Simulation summary

At the r²SCAN level, a +2 charged peroxide defect (self-trapped holes) in amorphous InGaZnO₄ with a low density of 5.53 g cm⁻³ (on atoms within a few angstroms of one oxygen site at the valence band top, originally bonded to gallium at 1.82 Å, zinc at 2.03 Å and indium at 2.05 Å) (remark: a learned potential made the glass; not checked against measurements, and a related check on crystals missed; one site in one model) shows a trap depth E_c − E_t (2+/0) of 1.31 eV and a trap level E_t − E_v (2+/0) of 0.15 eV.